Simulation summary

Sr5W2N7 (space group P-1) by r2SCAN meta-GGA → mh at 13° to [100] 7.3 m0, hole effective mass at 15° from the b axis 16 m0, effective mass of holes at 12° to the ab-plane normal 36 m0
C18H9BO3 (space group C2/c) by r2SCAN+rVV10 → number of electrons in occupied 2p states per O atom 4.3, centroid of the occupied O 2p PDOS (E_VBM = 0) -5.45 eV
FrKMnBr4 (space group P21/m) by r2SCAN+U+rVV10 → formation energy -1.68 eV per atom
alpha-cadmium tellurite by r2SCAN meta-GGA → ⟨V_Bader⟩(Cd) 14.8 Å³, ⟨V_Bader⟩(Te) 18.8 Å³, ⟨V_Bader⟩(O) 14.1 Å³
SrSn (space group Cmcm) by r2SCAN meta-GGA → Vzz at the Sr nucleus -1.69 ×10²¹ V/m², EFG asymmetry parameter η at the Sr site 0.22, magnitude of CQ(Sr) 12.4 MHz, Sr NQR frequency ν_NQR (highest line) 2.06 MHz, Vzz at the Sn nucleus -19.4 ×10²¹ V/m², EFG asymmetry parameter η at the Sn site 0.53
AcZn3N3 (space group P63/m) by r2SCAN meta-GGA → Vzz at the N nucleus 1.48 ×10²¹ V/m², EFG asymmetry parameter η at the N site 0.80, magnitude of CQ(N) 0.732 MHz, N NQR frequency ν_NQR (highest line) 0.695 MHz
CaLa2Ni2 (space group P4/mbm) by r2SCAN meta-GGA → bare conduction-electron plasma energy Ep 3.07 eV, minimum unscreened plasma energy over polarizations 3.01 eV, energy of the lowest plasmon mode 10.37 eV, localized surface plasmon resonance quality factor −ε1/ε2 at 633 nm 0.19, solar-weighted absorptance of an optically thick sample 39 %, luminous transmittance T_lum for a 10 nm thin film 24 %
Sc6SbSe2S3 (space group C2/m) by r2SCAN meta-GGA → Re εr at 633 nm wavelength -1.8, imaginary part of the dielectric function at 633 nm 8.1
Dy2MgSi2 (space group P4/mbm) by r2SCAN meta-GGA → Vzz at the Mg nucleus -0.25 ×10²¹ V/m², EFG asymmetry parameter η at the Mg site 0.00, magnitude of CQ(Mg) 1.19 MHz, Mg NQR frequency ν_NQR (highest line) 0.357 MHz, Vzz at the Si nucleus -2.60 ×10²¹ V/m², EFG asymmetry parameter η at the Si site 0.82
L12 CrPt3 (space group Pm-3m) by r2SCAN meta-GGA → avg. Bader charge (Cr) 1.18 e, avg. Bader charge (Pt) -0.39 e
La3Rh8Bi (space group R3m) by r2SCAN meta-GGA → Fermi-level density of states g(EF) in the presence of SOC 0.62 per eV per atom
TiPd12Ag3 (space group P4/mmm) by r2SCAN meta-GGA → 3d-projected local density of states at the Fermi level per eV per titanium atom 0.85, 4d-projected local density of states at the Fermi level per eV per palladium atom 1.05, 4d-projected local density of states at the Fermi level per eV per silver atom 0.10